Computed values

LiCu3Bi8Te2 (R-3m) / r²SCAN+rVV10 / formation energy -0.09 eV/atom